1. bare W(110) surface, surface W atom (bonded to 10 W, and to Al of the adsorbate; level with the adsorbate-free surface's top heavy atom; one of 2 alike) beside reacted AlMe2Cl (split into C2H6Al (on W) and Cl (on W)), coverage 0.88 per nm²: PBEsol ΔSCF on r2SCAN+rVV10 geometries (remark: its lab check passed, but had no case like this; other products may be lower) core-level W 4f7/2 binding energy (from the Fermi level, calibrated to one measured line) 31.05 eV, core-level W 4f7/2 binding-energy shift (relative to the substrate's own line) -0.34 eV
2. otherwise H-covered Si(001)-2×1, with one Ge atom just under the site, reaction Si2H6(g) → SiH3* + SiH3* (dissociative adsorption) at the two atoms of one dimer (bare Si and bare Si), 2.36 nm² cell: transition-state theory on HSE06-D3(BJ)//r2SCAN+rVV10 (remark: r2SCAN+rVV10 missed its lab check on barriers) log10 of the rate constant of crossing the barrier in s⁻¹ (from the adsorbed state, 800 °C) 10.4, log10 of the rate constant of crossing the barrier in s⁻¹ (from the adsorbed state, 1000 °C) 10.7
3. a-Al2O3 (7.2 OH/nm²), reaction O-H* + MoO2Cl2 → O-MoO2Cl* + HCl at a full inhibitor layer of butyltrihydroxysilane (bound by Si(nBu)(OH)3 + OH* → SiC4H11O3* + H2O; 3.6 per nm²), less one molecule per cell,, 1.11 nm² cell: optB88-vdW//r2SCAN+rVV10 (remark: not checked against measurements; one patch of a glass that a learned potential made; the slab has a lower form) reaction energy (from the separated reactants to the adsorbed products) -0.98 eV
4. Ti–S bond in gas-phase TiS: ωB97M-V//ωB97X-D3(BJ) (remark: not checked against measurements; a ground state's spin is unsure) bond dissociation energy at 0 K 4.37 eV
5. reaction Ru(hfac)2(CO)2* → Ru(hfac)2(CO)* + CO* on Ru(0001), hfac: hexafluoroacetylacetonate: optB88-vdW//rev-vdW-DF2 (remark: the same calculation in rev-vdW-DF2 missed its lab check) activation barrier from the adsorbed reactant 0.38 eV, energy of the transition state relative to the gas-phase reactant -3.10 eV
6. AlN (aluminium nitride) (P63mc, #186), Ge_N at the (0001) I1 stacking fault, charge -1: r²SCAN Bader charge of Ge (on the site nearest the fault plane) -2.82 e, distance from Ge to its nearest atom (on the site nearest the fault plane) 2.203 Å, Bader charge of Ge (far from the fault) -2.83 e, distance from Ge to its nearest atom (far from the fault) 2.197 Å
7. gas-phase dissociative ionization e⁻ + MoCp(allyl) → Mo(allyl) + Cp⁺ + 2 e⁻: r2SCAN-D4//ωB97X-D3(BJ) (remark: not checked against measurements; a ground state's spin is unsure) thermochemical threshold energy at 0 K 12.14 eV
8. (2×1)-reconstructed Si(100) surface with each dimer atom capped by a single H, gain peak (mostly the antisymmetric C-H stretch of CH3 bonded to N; the lower in wavenumber of 2 such) in the infrared difference spectrum (after less before, reacting groups only, field normal to the surface, 20 cm-1 line width) of the step Si-H* + HfCp(NMe2)3 → Si-Hf(C5H5)(NMe2)2* + HNMe2, 1.2 nm² cell: r2SCAN+rVV10 (remark: the product may have lower forms) harmonic wavenumber 2985 cm-1